At the BEEF-vdW level, Co$_{2}$IrNi$_{3}$Ga$_{2}$ (No. 115) shows a magnetic moment of 0.54 μB per atom.

At the MACE-MPA-0 (machine-learned potential) level, Ag$_{3}$Cd$_{2}$AsO$_{6}$ (No. 12) shows a shear modulus (Hill average) of 28.73 GPa, a Young's modulus (Hill average) of 78.58 GPa, a Poisson's ratio (Hill average) of 0.368, a longitudinal speed of sound in a polycrystal of 4.535 km/s, a transverse speed of sound in a polycrystal of 2.074 km/s and an elastic Debye temperature of 282.8 K.